PET-OMAD-S (machine-learned potential) run on Zn3S2Se in Imm2, Ga substituting for Zn (next to 2 S and 2 Se), 1 in 15 finished: substitution energy = 0.84 eV
PBEsol run on (001) monoclinic SnGe3 surface in C2/m, No. 12, 7.1 Å layer with hydrogen surface passivation finished: ionization energy = 4.64 eV
PBEsol run on (100) monoclinic NaInSeTe surface in C2/m, No. 12, 4.0 Å thick finished: surface energy = 0.17 J/m²
PET-MAD-S 1.6 (machine-learned potential) run on tetragonal Sr3Zr3Mg2 in P-4m2, No. 115, neutral vacancy on the magnesium sublattice (8-fold site), 32-site supercell, all Δμ = 0 relative to the elemental phases finished: formation energy = 0.86 eV
revTPSS run on MgCd2SeTe2 in P3m1 finished: theoretical smallest direct gap = 1.088 eV
PBE run on HfTi3O8 in P-4m2, neutral Hf-on-Ti antisite (site 1 of 2), 48-atom cell finished: mean outward shift of the defect site's first shell of neighbours = 0.080 Å, largest shift of a host atom = 0.107 Å
PET-MAD-S 1.6 (machine-learned potential) run on trigonal Ga2Al2Sb3As in P3m1, No. 156 finished: shear modulus (Hill average) = 31.77 GPa, Young's modulus (Hill average) = 79.93 GPa, elastic constant C11 = 100.2 GPa, elastic constant C12 = 37.55 GPa, elastic constant C13 = 25.08 GPa, elastic constant C33 = 119.4 GPa
PBEsol run on orthorhombic RuIn2 in Fddd, No. 70 finished: density of states within about 0.4 eV of the Fermi level = 0.214 states/eV per atom